At the SCAN level, Pt3RhAl4 (space group Im-3m) shows a ΔH_f of -1.22 eV per atom.